Simulation summary

In2O3(110) [Ia-3] with a TiAl(001) [P4/mmm] overlayer / r²SCAN+rVV10 / shortest interatomic distance across the interface 1.87 Å / interface dipole (ID) 0.535 eV
P42/mnm MgF2(100) on R3m KBrO3(11-20) / r²SCAN+rVV10 / interface separation energy 0.571 J/m² / shortest interatomic distance across the interface 2.13 Å / interface dipole (ID) 2.27 eV
Y/CdTe(110) / r2SCAN meta-GGA / interfacial energy per unit area (γ_int) -2.07 J/m²
MgS(100) [Fm-3m] on Cu2ZnGeS4(001) [I-42m] / r²SCAN+rVV10 with HSE06 band edges / valence band offset (MgS relative to Cu2ZnGeS4) -1.09 eV / conduction band offset (MgS relative to Cu2ZnGeS4) 1.08 eV
In0.1875Ga0.8125As0.0625Sb0.9375/In0.25Al0.5625Ga0.1875As0.25Sb0.75 heterostructure, pseudomorphic on GaSb(001) / HSE06 with spin–orbit coupling / valence band offset (In0.1875Ga0.8125As0.0625Sb0.9375 relative to In0.25Al0.5625Ga0.1875As0.25Sb0.75) 0.379 eV / calculated band gap of In0.1875Ga0.8125As0.0625Sb0.9375 0.380 eV / calculated band gap of In0.25Al0.5625Ga0.1875As0.25Sb0.75 1.08 eV
Fm-3m LiBr(110) on I-42d CuGaSe2(110) / r²SCAN+rVV10 with HSE06 band edges / valence band offset (LiBr relative to CuGaSe2) -2.53 eV / conduction band offset (LiBr relative to CuGaSe2) 2.24 eV
P63/mmc Mg(10-10) on Pmc21 AlGaN2(010) [wurtzite (10-10)] / r²SCAN+rVV10 with HSE06 band edges (remark: this method failed a lab check: a barrier's change between two metals on one substrate) / E_c − E_F at the interface 2.22 eV / E_F − E_v at the interface 2.17 eV
P4/nmm BiOCl(001) on R-3m Ca2AsI(10-14) / r²SCAN+rVV10 with HSE06 band edges / valence band offset (BiOCl relative to Ca2AsI) -3.40 eV / conduction band offset (BiOCl relative to Ca2AsI) -2.14 eV